First-principles data

When C on O's site next to Ga on Si's site in α-quartz SiO2 (P3221) (charge 0, spin 1/2, about C1 symmetry, nucleus: O with 2 Si at 1.60 to 1.61 Å, 2.86 Å from the atom with the most spin) is calculated with HSE06, the ¹⁷O A-tensor eigenvalue of smallest magnitude is -8.14 MHz, the intermediate-magnitude principal value of the ¹⁷O hyperfine tensor is -8.30 MHz, the principal component of A(¹⁷O) with the largest absolute value is -14.7 MHz and the core correction A_1c to the ¹⁷O Fermi-contact hyperfine coupling is 1.36 MHz.

When a La_Zr center in m-ZrO2 (charge +2, spin 3/2, about C1 symmetry, nucleus: O with 3 Zr at 2.14 to 2.20 Å, 1 La at 2.38 Å and 1 O at 2.39 Å, 2.39 Å from the atom with the most spin) is calculated with HSE06 (remark: a lower, rearranged state exists), the ¹⁷O A-tensor eigenvalue of smallest magnitude is 0.95 MHz, the intermediate-magnitude principal value of the ¹⁷O hyperfine tensor is 1.17 MHz, the principal component of A(¹⁷O) with the largest absolute value is -9.26 MHz and the core correction A_1c to the ¹⁷O Fermi-contact hyperfine coupling is 2.86 MHz.

When Mn on Hf's site in monoclinic HfO2 (P21/c) (charge +2, spin 5/2, about C1 symmetry, nucleus: O with 1 Mn at 2.05 Å and 2 Hf at 2.29 to 2.39 Å, 2.05 Å from the atom with the most spin) is calculated with HSE06, the ¹⁷O A-tensor eigenvalue of smallest magnitude is 11.5 MHz, the intermediate-magnitude principal value of the ¹⁷O hyperfine tensor is 15.5 MHz, the principal component of A(¹⁷O) with the largest absolute value is -61.5 MHz and the core correction A_1c to the ¹⁷O Fermi-contact hyperfine coupling is 22.2 MHz.

When Va_O-C_O in HfZrO4 (Pc) (polar orthorhombic phase, Hf and Zr in alternate (001) planes, charge +3, spin 1/2, on the O site with 1 Hf and 2 Zr at a mean 2.11 Å and the O site with 2 Hf and 1 Zr at a mean 2.11 Å, about C1 symmetry, nucleus: O with 2 Hf at 2.08 to 2.22 Å and 2 Zr at 2.14 to 2.25 Å, 4.23 Å from the atom with the most spin) is calculated with HSE06, the ¹⁷O A-tensor eigenvalue of smallest magnitude is -5.21 MHz, the intermediate-magnitude principal value of the ¹⁷O hyperfine tensor is -5.25 MHz, the principal component of A(¹⁷O) with the largest absolute value is -15.0 MHz and the core correction A_1c to the ¹⁷O Fermi-contact hyperfine coupling is 2.61 MHz.

When a Va_Ga center in beta-Ga2O3 (C2/m) (charge -1, spin 1, on the Ga site with 4 O at a mean 1.84 Å, about C2h symmetry, nucleus: O with 4 Ga at 1.88 to 2.10 Å, 2.74 Å from the atom with the most spin, mean of 4 alike) is calculated with HSE06, the ¹⁷O A-tensor eigenvalue of smallest magnitude is 0.15 MHz, the intermediate-magnitude principal value of the ¹⁷O hyperfine tensor is 0.17 MHz, the principal component of A(¹⁷O) with the largest absolute value is -6.99 MHz and the core correction A_1c to the ¹⁷O Fermi-contact hyperfine coupling is 1.85 MHz.

We ran HSE06 on Mg on Al's site in alpha-Al2O3 (R-3c) (charge 0, spin 1/2, about C1 symmetry, nucleus: O with 3 Al at 1.87 to 2.05 Å and 1 Mg at 2.34 Å, with the most spin) and found that its ¹⁷O A-tensor eigenvalue of smallest magnitude is 59.4 MHz, its intermediate-magnitude principal value of the ¹⁷O hyperfine tensor is 59.7 MHz, its principal component of A(¹⁷O) with the largest absolute value is -268 MHz and its core correction A_1c to the ¹⁷O Fermi-contact hyperfine coupling is 91.7 MHz.

When a vacancy of O next to a vacancy of Si in HfSiO4 (I41/amd) (charge -1, spin 1/2, about C1 symmetry, nucleus: O with 1 Si at 1.62 Å and 2 Hf at 2.25 to 2.27 Å, 2.22 Å from the atom with the most spin) is calculated with HSE06 (remark: this charge is never the stable one), the ¹⁷O A-tensor eigenvalue of smallest magnitude is -64.8 MHz, the intermediate-magnitude principal value of the ¹⁷O hyperfine tensor is -65.0 MHz, the principal component of A(¹⁷O) with the largest absolute value is -106 MHz and the core correction A_1c to the ¹⁷O Fermi-contact hyperfine coupling is 10.1 MHz.

When Ga on Zn's site next to interstitial O in InGaZnO4 (P2/m) (Ga and Zn ordered in rows, charge 0, spin 1/2, about C1 symmetry, nucleus: O with 2 Ga at 1.81 to 1.88 Å, part of the defect and with the most spin) is calculated with HSE06 (remark: this charge is never the stable one), the ¹⁷O A-tensor eigenvalue of smallest magnitude is 34.1 MHz, the intermediate-magnitude principal value of the ¹⁷O hyperfine tensor is 35.5 MHz, the principal component of A(¹⁷O) with the largest absolute value is -239 MHz and the core correction A_1c to the ¹⁷O Fermi-contact hyperfine coupling is 78.1 MHz.

When Al on Ti's site in anatase TiO2 (I41/amd) (charge +1, spin 1, about Cs symmetry, nucleus: O with 1 Al at 1.87 Å and 2 Ti at 1.88 to 2.04 Å, 2.65 Å from the atom with the most spin, mean of 2 alike) is calculated with HSE06 (remark: a lower, rearranged state exists), the ¹⁷O A-tensor eigenvalue of smallest magnitude is -1.34 MHz, the intermediate-magnitude principal value of the ¹⁷O hyperfine tensor is -3.05 MHz, the principal component of A(¹⁷O) with the largest absolute value is -12.0 MHz and the core correction A_1c to the ¹⁷O Fermi-contact hyperfine coupling is 3.25 MHz.

When O_i-H_i in bixbyite In2O3 (Ia-3) (charge 0, spin 1/2, about C1 symmetry, nucleus: O with 4 In at 2.12 to 2.26 Å and 1 O at 2.42 Å, 2.42 Å from the atom with the most spin) is calculated with HSE06 (remark: this charge is never the stable one), the ¹⁷O A-tensor eigenvalue of smallest magnitude is -11.0 MHz, the intermediate-magnitude principal value of the ¹⁷O hyperfine tensor is -11.3 MHz, the principal component of A(¹⁷O) with the largest absolute value is -67.7 MHz and the core correction A_1c to the ¹⁷O Fermi-contact hyperfine coupling is 15.8 MHz.